DFT results

rev-vdW-DF2 gives the band of the C-O stretch of CO bonded to Ru (the lower in wavenumber of 2 such; one mode per cell) at the reacting site before the step O-Ru(C5H5)(CO)2* + H2O → O-Ru(OH)(CO)2* + CpH (earlier: RuCpEt(CO)2 binds at O-H and loses Et as C2H6) on (101) surface of α-cristobalite SiO₂ with 4.9 Q³ silanols/nm² (1.6 nm² cell) (remark: not checked against measurements) an infrared intensity (per cell, field normal to the surface) of 56 km/mol.